Computed values

gas-phase dissociative ionization e⁻ + NsBu2 → CH3CH2CH(CH3)N⁺ (rearranged) + CH3CHCH2CH3 + 2 e⁻, parent molecule: di-sec-butylaminyl radical / PBE0-D3(BJ)//ωB97X-D3(BJ) (remark: not checked against measurements) / thermodynamic threshold energy at 0 K 9.18 eV
CH3CF⁻ formation by electron attachment to gas-phase CH3CF2 with loss of a neutral fluorine atom, parent molecule: 1,1-difluoroethyl radical / r2SCAN-D4//ωB97X-D3(BJ) (remark: not checked against measurements) / thermodynamic threshold energy at 0 K 4.48 eV
dissociative electron attachment to gas-phase FeH2(CO)2 yielding H⁻ and FeH(CO)2 / ωB97M-V//ωB97X-D3(BJ) (remark: not checked against measurements; a ground state's spin is unsure) / thermodynamic threshold energy at 0 K 1.73 eV
the gas-phase dissociative ionization e⁻ + ZrH3 → ZrH2 + H⁺ + 2 e⁻ / r2SCAN-D4//ωB97X-D3(BJ) (remark: not checked against measurements) / thermodynamic threshold energy at 0 K 16.58 eV
AsI2⁺ + O + 2e⁻ channel in electron ionization of gaseous AsOI2 / PBE0-D3(BJ)//ωB97X-D3(BJ) (remark: not checked against measurements) / thermodynamic threshold energy at 0 K 11.44 eV
gas-phase dissociative ionization e⁻ + HfCpCl2 → HfCpCl + Cl⁺ + 2 e⁻ / B2GP-PLYP-D3(BJ)//ωB97X-D3(BJ) (remark: not checked against measurements; a ground state's spin is unsure) / thermodynamic threshold energy at 0 K 18.18 eV
process SiF(OSiH3)(g) + e⁻ → Si(OSiH3)(g) + F⁺(g) + 2e⁻ / ωB97M-V//ωB97X-D3(BJ) (remark: not checked against measurements) / thermodynamic threshold energy at 0 K 24.05 eV
the gas-phase dissociative electron attachment e⁻ + AlBr3(OMe2) → AlBr3⁻ + Me2O / CCSD(T)//ωB97X-D3(BJ) (remark: not checked against measurements) / thermodynamic threshold energy at 0 K -0.14 eV
dissociative electron attachment to gas-phase MnCl(CO)5 yielding Cl⁻ and Mn(CO)5 / PBE0-D3(BJ)//ωB97X-D3(BJ) (remark: not checked against measurements) / thermodynamic threshold energy at 0 K -0.46 eV
the gas-phase dissociative electron attachment e⁻ + PtS → Pt + S⁻ / PBE0-D3(BJ)//ωB97X-D3(BJ) (remark: not checked against measurements; includes a large, rough spin-orbit shift; a ground state's spin is unsure) / thermodynamic threshold energy at 0 K 1.95 eV
NO⁺ + N + 2e⁻ channel in electron ionization of gaseous N2O, parent molecule: nitrous oxide / ωB97M-V//ωB97X-D3(BJ) / thermodynamic threshold energy at 0 K 14.22 eV
gas-phase ion-pair formation e⁻ + Mo(NtBu)F2 → Mo(NtBu)F⁺ + F⁻ + e⁻ / B2GP-PLYP-D3(BJ)//ωB97X-D3(BJ) (remark: not checked against measurements; spin-contaminated) / thermodynamic threshold energy at 0 K 9.47 eV